Computed values

zinc monoselenide by G0W0 with spin-orbit coupling → computed band gap E_g 2.6 eV; vs measured: band gap = 2.67 eV (cubic, 300 K)